ωB97M-V//ωB97X-D3(BJ) run on gas-phase dissociative attachment (e + RhF(OH) → OH + RhF⁻) (remark: not checked against measurements; a ground state's spin is unsure) finished: thermochemical threshold energy at 0 K = 2.21 eV